Calculated properties

r2SCAN+D3(BJ) predicts that a free-standing 2D crystal of Hf3Se5S (P31m, no. 157) (layer count 1) has an E_vac − E_CBM of 4.93 eV.